Simulation summary

1. single Na atom on S-deficient freestanding monolayer 1T-PtS2, one S atom removed from the top surface, at the saddle point for penetration through the sheet: r2SCAN+rVV10 deformation energy of the sheet 3.84 eV